DFT results

Formula; Symmetry; System; Method; Remark; Ordinary low-field Hall coefficient R_H for B ∥ a at 295 K (negative for electrons) [×10⁻¹⁰ m³/C]; low-field ordinary Hall coefficient R_H at 295 K for B ∥ c [×10⁻¹⁰ m³/C]; low-field ordinary Hall constant at 295 K, averaged over field directions (positive if hole-like) [×10⁻¹⁰ m³/C]
YRh3B2; P6/mmm; structure optimized with r2SCAN; r2SCAN + SOC + Boltzmann transport with a constant relaxation time; "the same calculation in r2SCAN missed its lab check on Hall coefficients for a constant mean free path; a component's sign depends on the scattering that is assumed; so anisotropic that a polycrystal's value can lie far from the mean"; 1.62; -1.89; 0.453